Simulation summary

MnFeNi2 (Pmmm), (110) surface, 4.2 Å film by optB88-vdW -> net magnetization 2.07 μ_B/atom